According to r²SCAN, SrMg3GeN4 (Cm) has a K_0 of 115 GPa.